DFT results

compound  space group  case  theory  remark  result
TiCuSiAs(1 1 3)  P4/nmm  -  r2SCAN meta-GGA  -  surface energy 1.38 J/m^2
Y3CuSnSe7  P63  -  r²SCAN+rVV10  -  formation energy per atom -1.50 eV/atom
Sc8GaS4  I4/m  -  r2SCAN meta-GGA  -  cell volume per atom 20.1 Å3/atom
CuSeCN  R3m  -  HSE06 hybrid DFT  -  calculated minimum direct energy gap 3.25 eV; calculated E_gap with SO coupling 3.02 eV; ρ_calc 3.41 g/cm^3; E_hull (compound itself excluded from the hull) 328 meV/atom
Sc6Fe2In  Immm  -  r2SCAN meta-GGA  -  G 36 GPa; modulus of elasticity 92 GPa
Hf6ON  R-3  (11-23) surface  r2SCAN meta-GGA  -  electron work function 3.90 eV
NiSb2O4  P4_2/mbc  -  r²SCAN+U  -  ρ_calc 5.75 g/cm^3; E_hull (compound itself excluded from the hull) -28 meV/atom
Sc2GaP  Cmcm  -  r2SCAN meta-GGA  -  calculated bandgap 0.00 eV
Nd2MgO4  Pnma  -  r2SCAN meta-GGA  4f moments left out  net magnetization 0.00 Bohr magnetons per atom
RbAgPS3  C2/m  -  HSE06 hybrid DFT  -  κL along the highest-κL direction (BTE, HSE06, 300 K) 0.77 W/m·K
huntite-type YGa3(BO3)4  R32  -  HSE06 hybrid DFT  -  cell volume per atom 9.6 Å3/atom
Sr3Ag2  R-3  -  r2SCAN meta-GGA  -  incompressibility 23 GPa